First-principles data

GGA-PBEsol run on ordered TiSi0.5Ge0.5 in P2/m, (001)-plane biaxial strain: +3% finished: lowest optical phonon frequency at Γ (imaginary shown as negative) = 69.07 1/cm
GGA-PBEsol run on InBGaAl2P5 in R3m finished: lowest optical phonon frequency at Γ (imaginary shown as negative) = 48.21 1/cm